First-principles data

Formula & Space group & Case & Theory & Remark & Result \\
\hline
aqueous [Au(NH3)(H2O)]⁺ & - & linear, singlet & B3LYP-D4/C-PCM with 12 explicit outer waters & - & mean gold–ammonia bond length 2.037 Å; mean bond length ⟨Au–O$_w$⟩ 2.067 Å; number of H-bonds donated by the solute to the outer waters 4; number of H-bonds accepted from outer-shell waters 1 \\
a single Mo adatom on W(110) with Ge in a quarter of its top layer & - & - & r2SCAN+rVV10 & the adatom is metastable, as it's lower once it enters or rearranges the surface; the added element's arrangement is assumed & shortest distance to an W atom at the most stable adsorption site 2.42 Å; height above the topmost atom of the clean surface at the most stable adsorption site 1.54 Å; Bader charge at the most stable site -0.02 e; adatom local spin magnetic moment, magnitude, by Hirshfeld analysis at the energetically most favourable site 0.00 μ_B \\
HMe-amd adsorbed on Al-terminated θ-CuAl2(001) & - & HMe-amd: N,N'-dimethylacetamidine & r2SCAN+rVV10//rev-vdW-DF2 & the same calculation in rev-vdW-DF2 missed its lab check on binding energies & free energy of adsorption with harmonic vibrational contributions at 200 °C and 10 Pa -0.75 eV; free energy of adsorption with harmonic vibrational contributions at 300 °C and 10 Pa -0.43 eV; free energy of adsorption with harmonic vibrational contributions at 400 °C and 10 Pa -0.11 eV \\
gaseous CuCl(NMe3) & - & name: chloro(trimethylamine)copper & B2GP-PLYP-D3(BJ)//ωB97X-D3(BJ) & not checked against measurements; the double hybrid and the other functionals disagree & vertical ionization energy 9.22 eV; AIE 9.28 eV \\
polar orthorhombic (Pca21) ZrO$_2$ with Y on 12.5% of the cation sites and F on 6.25% of the anion sites & - & zero pressure, single Zr$_{28}$Y$_4$O$_{60}$F$_4$ SQS realization, uniform (no nucleation or domain walls) switching through the tetragonal phase & r2SCAN+rVV10 & this method missed its lab check; the tetragonal structure is distorted; real films switch at far lower fields & intrinsic coercive field from max. dE/dP along the path, forward switching 13.3 MV/cm; backward intrinsic coercive field (maximum-slope estimate from the switching path) 8.7 MV/cm \\
I-covered RuAl(110) at a coverage of 8.0 I atoms/nm², starting from the clean surface & - & 1.00 nm² surface cell & r2SCAN+rVV10 & r2SCAN+rVV10's magnetism here may be an artefact & mean Bader charge (added I bonded to 1 Al and 2 Ru) -0.38 e; mean I-Ru bond length (added I bonded to 1 Al and 2 Ru) 2.736 Å; mean I-Al bond length (added I bonded to 1 Al and 2 Ru) 2.696 Å \\
second transition state for cleavage of the Ge–O bond in the GeO$_2$ cluster model Ge(OH)$_3$-OGe(OH)$_3$ by OH⁻ in water & - & 3 further explicit waters, etchant at 1 mol/L, associative path; at this point: Ge-O breaks & B3LYP-D4/C-PCM & - & length of the Ge–O bond to the leaving group 2.489 Å; imaginary frequency magnitude 96 1/cm \\
gas-phase reaction Hf(CH3)2Cp2 + cyclo[NHSiH2NHSiH2] → Hf(NHSiH2NHSiH2CH3)(CH3)Cp2 & - & second reactant: a molecular model of a silazane ring of two Si; surface modeled: silicon nitride & transition-state theory with Eckart tunneling on r2SCAN-D4//ωB97X-D3(BJ) & not checked against measurements; a structure keeps a stray imaginary mode & base-10 logarithm of the limiting high-pressure rate constant k$_∞$ in cm³ molecule⁻¹ s⁻¹ at 100 °C -25.3; base-10 logarithm of the limiting high-pressure rate constant k$_∞$ in cm³ molecule⁻¹ s⁻¹ at 200 °C -23.6; base-10 logarithm of the limiting high-pressure rate constant k$_∞$ in cm³ molecule⁻¹ s⁻¹ at 300 °C -22.5; base-10 logarithm of the limiting high-pressure rate constant k$_∞$ in cm³ molecule⁻¹ s⁻¹ at 400 °C -21.7 \\
atomic Cl coadsorbed with a pre-existing Si adlayer (7.3 atoms nm⁻²) on Si-terminated tetragonal MoSi$_2$(112) & - & surface cell area 1.24 nm² & r2SCAN+rVV10//rev-vdW-DF2 & the same calculation in rev-vdW-DF2 missed its lab check on clean surfaces; the surface itself rearranges; the layer rearranges into a lower form than its reference; the search may have missed a lower arrangement of the layer & adsorbate binding energy (negative = attractive) -3.78 eV; adsorption energy difference from the bare surface (positive if weaker) 0.09 eV \\
w-AlN & - & defect pair of a nitrogen vacancy and oxygen on the nitrogen site, net charge 0 e & r2SCAN & - & net atomic charge from Bader analysis for one Al atom 1.0 Å from the center of the defect 1.10 e; net atomic charge from Bader analysis for one Al atom 1.9 Å from the center of the defect 2.15 e; Al Bader charge averaged over 2 atoms located 2.4 Å from the center of the defect 2.40 e; net atomic charge from Bader analysis for one N atom 2.6 Å from the center of the defect -2.40 e; Al Bader charge averaged over 2 atoms located 3.2 Å from the center of the defect 1.71 e; net atomic charge from Bader analysis for one Al atom 3.3 Å from the center of the defect 2.41 e \\
amorphous InGaZnO$_4$ & - & O atom (bonded to 1 In, 2 Ga and 1 Zn; 3.46 Å from the defect) at interstitial H (charge -1; as a hydroxyl; nearest metals Zn at 2.4 Å, Zn at 2.5 Å, Ga at 2.5 Å, Ga at 2.5 Å and In at 2.8 Å) & r2SCAN & such values missed their lab check; a learned potential made the glass; metals trap two of the electrons, and in HSE06 such forms are almost never as stable as charge +1 & ¹⁷O quadrupole coupling constant (C_Q) 2.02 MHz; η$_Q$ 0.40 \\
gas-phase reaction SiH3(NHiPr) → SiH2 + iPrNH2 & - & - & transition-state theory on CCSD(T)//PBE0-D3(BJ) & not checked against measurements & log10 of the high-pressure-limit unimolecular rate constant k∞ in s⁻¹ at 200 °C -18.9; log10 of the high-pressure-limit unimolecular rate constant k∞ in s⁻¹ at 300 °C -13.3; log10 of the high-pressure-limit unimolecular rate constant k∞ in s⁻¹ at 400 °C -9.4 \\
cubic GaAs & - & oxygen on the arsenic site, charge 0, spin 1/2, about C3v symmetry, nucleus: Ga with 4 As at 2.45 to 2.46 Å, 4.05 Å from the atom with the most spin, mean of 3 alike & DD-PBE0 on HSE06 geometries & this charge is never the stable one & site spin magnetisation (Voronoi-cell integration) 0.024 electrons \\
HCHO on (111)-oriented iridium with a preadsorbed MeCp density of 1.9 × 10¹⁴ cm⁻² & - & surface cell area 1.61 nm² & optB88-vdW//rev-vdW-DF2 & the same calculation in rev-vdW-DF2 missed its lab check on clean surfaces; an adsorbed state may be short-lived; the clean surface's cell may differ in width & adsorption energy difference from the bare surface (positive if weaker) 0.04 eV \\
a-HfAl$_2$O$_5$ & - & reaction Hf-O + HF → Hf-F + H-O of one molecule with one Hf-O bond, at one 2.07 Å bond picked for a low product, with the attacked Hf bonded to 7 O, and the leaving O to 2 Al and 1 Hf at angles of 103° and 104° to the bond & r2SCAN+rVV10 & this method missed its lab check on reaction energies; a learned potential made the glass; other bonds change too; the search is unsure in glasses with a metal; the molecule splits at another bond first; the attacked bond doesn't fully break & ΔG of reaction at 25 °C, 1 bar per gas -0.93 eV; ΔG of reaction at 400 °C, 1 bar per gas -0.37 eV; ΔG of reaction at 900 °C, 1 bar per gas 0.37 eV \\
densified vitreous SiO$_2$ & - & reaction Si-O + H2O → Si-OH + H-O of one molecule with one Si-O bond, one typical bond, r = 1.61 Å, θ(Si–O–Si) = 143°, nearest neighbors of attacked Si: 4 O, of leaving O: 2 Si & r2SCAN+rVV10 & this method missed its lab check on reaction energies; the glass is a bond-switching model & reaction energy relative to the gas-phase molecule and the pristine glass (negative = exothermic) 0.90 eV \\
gaseous Cu(NH2)(acac) & - & name: (acetylacetonato)(amido)copper & binary-encounter-Bethe (BEB) theory on Hartree-Fock orbitals with an ωB97M-V threshold & not checked against measurements; its ionization threshold is unsure; Hartree-Fock's electronic state may differ from DFT's & ⟨σ$_{ion}$ v⟩ for Maxwellian electrons at kT_e = 2 eV 6.3e-16 m³/s; ⟨σ$_{ion}$ v⟩ for Maxwellian electrons at kT_e = 3 eV 4e-15 m³/s; ⟨σ$_{ion}$ v⟩ for Maxwellian electrons at kT_e = 5 eV 2.3e-14 m³/s; ⟨σ$_{ion}$ v⟩ for Maxwellian electrons at kT_e = 10 eV 1.2e-13 m³/s \\
the gas-phase dissociative electron attachment e⁻ + SeHBr → SeBr + H⁻ & - & - & ωB97M-V//ωB97X-D3(BJ) & not checked against measurements & 0 K thermochemical limit for the reaction 2.19 eV \\
pristine TiN(100) & - & reaction C6H9* + H2 → hexyne + H* at a full inhibitor layer of 3-hexyne (bound by hexyne → C6H9* + ½ H2; 2.8 per nm²), cell footprint 1.78 nm², gas pressure set to 10 Pa & transition-state theory on rev-vdW-DF2//r2SCAN+rVV10 & r2SCAN+rVV10 missed its lab check on layers' densities and losses; the loss may only thin the layer & common logarithm of the net per-site reaction rate in s⁻¹ at 150 °C, competition from other reactions ignored -3.3; common logarithm of the net per-site reaction rate in s⁻¹ at 250 °C, competition from other reactions ignored -2.2; common logarithm of the net per-site reaction rate in s⁻¹ at 350 °C, competition from other reactions ignored -1.4; common logarithm of the net per-site reaction rate in s⁻¹ at 450 °C, competition from other reactions ignored -0.9 \\
water attack on the SiN_x model cluster Si(NH$_2$)$_2$F-NHSiH$_3$ in the aqueous phase with rupture of the Si–N bond & - & pure water, 4 explicit water molecules added, via the associative pathway & B3LYP-D4/C-PCM & this method missed its lab check; ωB97M-V's Si-N barriers are far below those from measured etch rates & increase in Gibbs energy at 25 °C across the pair of points setting the barrier in ωB97M-V 58.1 kJ/mol \\
dissociative ionization of gaseous H$_3$PO$_3$ into PO(OH)$_2$ + H⁺ + 2 e⁻ by electron impact & - & parent molecule: phosphonic acid & r2SCAN-D4//ωB97X-D3(BJ) & not checked against measurements & 0 K thermochemical limit for the reaction 17.30 eV \\
dissociative ionization of gaseous CrO by electron impact to form Cr⁺ + O + 2 e⁻ & - & - & PBE0-D3(BJ)//ωB97X-D3(BJ) & not checked against measurements & 0 K thermochemical limit for the reaction 11.20 eV \\
reaction of HF(aq) with the silicon nitride model cage Si$_4$(NH)$_6$ that breaks the Si–N bond of Si(OH)-NH at one corner (remaining corners terminated with H) & - & extra explicit waters: 3, etchant: 1 M, mechanism: associative & ωB97M-V/SMD//B3LYP-D4 & this method missed its lab check; the change with temperature is unreliable; ωB97M-V's Si-N barriers are far below those from measured etch rates & overall free-energy barrier ΔG‡ (80 °C, largest climb from the reactants or any earlier minimum) 21.7 kJ/mol; log10 of the pseudo-first-order Eyring rate constant per bond in s⁻¹ at 80 °C and 1 mol/L etchant 9.7 \\
diamond cubic Si & #227 & defect pair of lithium in an interstitial position and a substitutional boron atom, charge 0, C3v symmetry, local vibrational mode: the 2nd highest of 2, 2-fold degenerate & r2SCAN & - & proportion of the vibrational mode's kinetic energy localised on the boron of the defect 0.72; fraction of the mode's kinetic energy on a Si atom 2.14 Å from the defect's B atom (largest fraction among 3 such atoms) 0.07; fraction of the mode's kinetic energy on a Si atom 2.14 Å from the defect's B atom (2nd largest fraction among 3 such atoms) 0.07; fraction of the mode's kinetic energy on a Si atom 2.14 Å from the defect's B atom (3rd largest fraction among 3 such atoms) 0.07 \\
gas-phase dissociative electron attachment e⁻ + Hacnac → CH3NHC(CH2)CHC(O)CH3⁻ + H & - & parent molecule: 4-methylamino-3-penten-2-one & CCSD(T)//ωB97X-D3(BJ) & not checked against measurements & 0 K thermochemical limit for the reaction 2.00 eV \\
HfZrO4 & Cmmm & P on O's site, on the 4g site with 1 Hf + 2 Zr neighbours at a mean 2.10 Å & DD-RSH-CAM & an unsure finite-size correction; this method missed its lab check & (5+/3+) CTL above the VBM 3.91 eV; (5+/3+) CTL below the CBM 2.54 eV \\
amorphous InGaZnO_x (In/Ga/Zn molar ratio 3/1/2) & - & O atom (bonded to 1 In, 1 Ga and 2 Zn; 3.16 Å from the defect) at an O vacancy holding one H (charge -1; as H on metal; the missing O was bonded to 2 In, 1 Ga and 1 Zn; nearest metals Ga at 1.9 Å, Zn at 1.9 Å, In at 2.1 Å, In at 2.3 Å and In at 3.7 Å) & r2SCAN & such values missed their lab check; a learned potential made the glass; metals trap two of the electrons, and in HSE06 such forms are almost never as stable as charge +1; the sign means little, as η is near 1 & ¹⁷O quadrupole coupling constant (C_Q) 3.10 MHz; η$_Q$ 0.92 \\
gas-phase reaction GeCl2(py) → GeCl2 + pyridine & - & py: pyridine & PBE0-D3(BJ) & not checked against measurements & enthalpy of bond dissociation at 298 K 97.8 kJ/mol; reaction entropy change at 298 K, 1 bar 160 J/(mol K) \\
Ge–Ge scission by HF in aqueous media (germanium modeled as the GeH(OH)$_2$–GeH$_3$ cluster) & - & extra explicit waters: 3, etchant: 1 M, mechanism: associative & ωB97M-V/C-PCM//B3LYP-D4 & this method missed its lab check; in ωB97M-V/SMD it lies below a neighboring minimum, so is no barrier from that side & Gibbs free energy of the first transition state (Ge-F bond formation and 2 H transfers) relative to the separated reactants at 25 °C 56.7 kJ/mol; ΔG(separated reactants → H-transfer TS3) at 25 °C 132.5 kJ/mol \\
isolated neutral F–Ne diatomic system & - & lowest-energy state found, classical scattering from the repulsive branch, as a function of c.m. collision energy & scalar-relativistic CCSD(T) & not checked against measurements & transport cross-section σ$_{tr}$ at E = 100 eV 1.62 Å²; transport cross-section σ$_{tr}$ at E = 300 eV 0.863 Å²; transport cross-section σ$_{tr}$ at E = 1000 eV 0.383 Å²; transport cross-section σ$_{tr}$ at E = 3000 eV 0.143 Å² \\
gaseous ScMe3 & - & name: trimethylscandium & r2SCAN-D4//ωB97X-D3(BJ) & not checked against measurements & vertical ionization energy 8.32 eV; AIE 7.83 eV; EA_vert 0.56 eV; AEA 0.75 eV; vertical detachment energy of the anion 0.81 eV \\
amorphous InGaZnO_x (In/Ga/Zn molar ratio 2/2/1) & - & O atom (bonded to 2 Ga and 1 Zn at 1.81 to 1.99 Å), pristine, quenched model 8 & LAK on r2SCAN geometries & such values missed their lab check; a learned potential made the glass & ¹⁷O quadrupole coupling constant (C_Q) 4.67 MHz \\